{"formula": "Al(N(CH₃)₂)Cl₂/Al₃Ti(110) (Al-terminated)", "xc": "rev-vdW-DF2", "d_max(Al-Cl) within the adsorbate [Å]": 2.40}
{"formula": "Al(CH₃)Cl₂/CoAl(110) with mixed Al/Co termination", "xc": "rev-vdW-DF2", "remark": "some starts fell apart, so it may be short-lived", "d_max(Al-Cl) within the adsorbate [Å]": 2.37}